DFT results

Formula & Space group & System & Theory & Remark & Result \\
\hline
Zr2TiAl3 & P63/mmc & neutral Zr-on-Al antisite, 36-atom cell, from the pure elements & HSE & doubtful: it includes the strain energy of another functional's geometry & energy of formation 1.51 eV \\
CuSbTe & No. 62 & Fe-for-Cu substitution, 1 out of 8 & PBEsol+DMFT & - & largest screened d-shell local moment in the paramagnetic phase 2.832 μB; largest instantaneous d-electron local moment 2.939 μB \\
Ti4C3Bi & P63/mmc & Hf substituting for Ti (6-fold site), 3.12% Hf & r²SCAN & - & unit cell dimension a 3.181 angstrom; lattice constant c 23.74 angstrom; doped-site bond distance d_avg, averaged over the 6 nearest neighbours 2.276 angstrom; atomic volume change ΔΩ/Ω_0 0.709 % \\
ordered Sn0.0625Si0.9375 & No. 156 & - & LDA & - & electronic density of states near the Fermi level (within about 0.4 eV) 0.079 states/eV per atom \\
Ru2CoCu(11-20) surface & No. 187 & slab thickness = 7.8 Å & HSE & doubtful & workfunction 4.16 eV \\
ZrBrCl & - & neutral Zr vacancy in a sheet, simulation box of 36 atoms & r²SCAN & - & total spin moment per cell 2 μB; max. atomic spin moment m_s 0.343 μB \\
Ag4CuS2 & R-3m & - & r²SCAN & - & unit cell dimension a 4.519 angstrom; lattice constant c 21.67 angstrom; density 7.266 g/cm³; mean NN distance 2.488 angstrom; shortest nearest-neighbor distance 2.252 angstrom \\
Sc2BiTe(11-20) surface & No. 166 & slab thickness = 6.2 Å & r²SCAN & - & electronic density of states near the Fermi level (within about 0.2 eV) 0.500 states/eV per atom \\
ScZr4In5 & P4/mmm & (110) surface, 8.8 Å film & HSE & - & workfunction 3.87 eV \\
WNi3 & No. 139 & - & r²SCAN & - & volume per atom 11.6 Å³/atom \\
TiRh2Al8 & Immm & Ag substituting for Rh, 1 in 6 & LDA & - & electronic density of states near the Fermi level (within about 0.4 eV) 0.295 states/eV per atom \\
LiH2N & No. 15 & two-dimensional (2D) nanosheet, 2 monolayers & GW (G0W0@r2SCAN) & doubtful & calculated minimum vertical band gap 6.048 eV \\